In4S3 (Pnnm) by Boltzmann equation in r2SCAN+rVV10 -> fraction of the phonon thermal conductivity carried by interband tunneling at room temperature (r2SCAN BTE) 19.00 %, r2SCAN Boltzmann-transport lattice thermal conductivity anisotropy (highest/lowest direction) at room temperature 2.27, smallest eigenvalue of the κ_L tensor at room temperature (r2SCAN-BTE) 0.54 W/m·K, mean phonon Γ/ω at room temperature (r2SCAN BTE) 4.30 %, mean κ_lat at room temperature obtained by solving the phonon Boltzmann equation with r2SCAN force constants 0.81 W/m·K
Mg6SiO8 (No. 225) by r2SCANh -> formation energy from the elements -3.00 eV atom⁻¹